DFT results

Sn4BiTe5 (space group I4/m) by BEEF-vdW -> N(E) within ~0.2 eV of EF 0.467 states/eV per atom
Hf2AsP (space group P63/mmc, #194), neutral antisite As on the P sublattice, supercell size: 32 atoms by SOGGA11 -> N(E) within ~0.4 eV of EF 0.275 states/eV per atom
VAlO4 (space group C2/m, #12), (001) surface plane, film 6.0 angstroms in thickness by r2SCAN meta-GGA -> calculated bandgap energy 2.74 eV
orthorhombic SiS2, I-on-S substitution, sublattice concentration 1/24 by r²SCAN+D3(BJ) -> cell length a 5.503 angstrom, lattice parameter b 9.820 angstrom, c 5.567 angstrom, doped-site bond distance d_avg, averaged over the 2 nearest neighbours 2.670 angstrom, ΔV/V (per-atom volumes) 3.323 %
NiCo4Ru3Fe2 (space group Pm, #6) by TM (remark: doubtful: it includes the strain energy of another functional's geometry) -> mixing energy relative to Fe5Co4Ni and Ru5Co4Ni in the P4/m structure 77.00 meV per atom
Zr5S8 (space group R-3m, #166) by DFT-LDA (remark: doubtful) -> N(E) within ~0.4 eV of EF 0.424 states/eV per atom
CoPd2K2S4 (space group Fmmm, #69), (110) surface plane, film 10.5 angstroms in thickness by DFT (PBEsol) -> vacuum work function 4.08 eV
TlBeCl3 (space group C2/m, #12) by HSE06 hybrid DFT -> shortest interatomic distance 1.978 angstrom
RbCs2AsF6 (space group Fm-3m, #225), (110) surface plane, film 10.0 angstroms in thickness by HSE06 hybrid DFT -> surface energy 0.22 J m⁻²
Al3Ga5AsSb7 (space group Pmm2, #25), Sn-on-Al substitution (site 2 of 3), sublattice concentration 1/6 by DFT (PBEsol) (remark: doubtful) -> ΔE_sub 0.57 eV
Sb2Se2Te (space group R3m), Ni substituting for Sb (next to 3 Se and 3 Te), 1 in 14 by PBEsol+DMFT -> long-time d-shell moment in the paramagnet (maximum over sites) 0.612 Bohr magnetons, largest equal-time local magnetic moment of any d shell 1.033 Bohr magnetons
PbCs2Ge2Te4 (space group C2/m, #12) by SevenNet-l3i5 (machine-learned potential) -> Debye temperature from elastic constants 103.7 K